Calculated properties

| formula | case | method | remark | result |
|---|---|---|---|---|
| zinc-blende SiGe | substitutional cadmium impurity at the silicon site, ordered alloy, total magnetic moment 1 μB for q = -1 and 0 μB for q = -2 | HISS | this method missed its lab check | transition level ε(-1/-2) measured from the VBM 0.70 eV; transition level ε(-1/-2) measured down from the CBM 0.65 eV |
| otherwise H-terminated Ge(110) | reaction SiCl4(g) → SiCl3* + Cl* (dissociative adsorption) at two bonded surface atoms (bare Ge and bare Ge), 1.36 nm² supercell | r2SCAN+rVV10 | this method missed its lab check on barriers | ΔE‡ (from the adsorbed state) 0.60 eV; transition-state energy relative to the separated reactants 0.24 eV; activation energy of the reverse reaction 1.73 eV; overall energy barrier (largest rise from any state to a later one) 0.60 eV |
| an O vacancy holding one H in amorphous Ga-Zn oxide (Ga:Zn = 1:5) | mean over 6 sites with 1 Ga + 3 Zn around the site | DFT-HSE06 | a learned potential made the glass; not checked against measurements | reaction energy per H atom for vacancy filling by H₂ gas (negative if favourable), vacancy charge 0 empty and +1 filled, EF at the conduction band minimum -0.22 eV; reaction energy per H atom for vacancy filling by H₂ gas (negative if favourable), vacancy charge +2 empty and +1 filled, EF at the conduction band minimum -1.20 eV |
| gas-phase reaction Sb(OiPr)3 + H2O → Sb(OH)(OiPr)2 + iPrOH | - | CCSD(T)//PBE0-D3(BJ) | not checked against measurements | enthalpy of reaction at 298 K 7.2 kJ mol⁻¹ |
| dissociation of adsorbed SiH₂F₂ into adsorbed SiHF₂ and H on Ir(111) | - | rev-vdW-DF2 | this method missed its lab check; it probably has a faster way to split; no saddle, as the path falls straight to the products; a reactant or product has no intact minimum | E_max of the proposed path vs. gas-phase reactant -1.27 eV |
| [MoO₃(C₂H₃O₂)(OH)]²⁻ dissolved in water | distorted trigonal bipyramidal, singlet, ligand bound by 1 carboxyl O; ligand, in any protonation state: acetate | ωB97M-V/SMD//B3LYP-D4 with no outer waters | - | highest occupied molecular orbital (HOMO) energy -9.568 eV; lowest unoccupied molecular orbital (LUMO) energy (state may be diffuse) 0.992 eV; continuum-model energy of solvation -814.2 kJ mol⁻¹; dipole moment relative to the centre of mass 2.26 D |
| amorphous phase of In-Ga-Zn-O with 1:1:4 cation stoichiometry | Zn atom (bonded to 4 O; 2.42 Å from the defect) at an O vacancy holding two H (charge 0; as two H on metals; the missing O was bonded to 1 In and 3 Zn; nearest metals Zn at 1.9 Å, Zn at 2.1 Å, Zn at 2.3 Å, In at 2.6 Å and Zn at 3.1 Å) | LAK on r2SCAN geometries | such values missed their lab check; a learned potential made the glass | QCC C_Q for Zn-67 23.1 MHz |
| an O vacancy near the interface of amorphous Al2O3 on bixbyite In2O3(001) | 0.1 Å into the amorphous Al2O3 from interface 1, at a site bonded to 2 Al + 2 In | DFT-HSE06 | one site in one model; one charge is only metastable; a nearby site is lower; a lower state of another sort isn't counted; includes a wider rearrangement of the stack; not converged with the cell's size; a lower structure may be missing; this method missed its lab check; includes rebonding | vertical level above valence band of bixbyite In2O3 (charge +1 to +2) 1.74 eV; energy gained by relaxing the defect in charge state +2 from the geometry of charge state +1 1.09 eV; total mass-weighted displacement, +2/+1 5.3 amu^½ Å |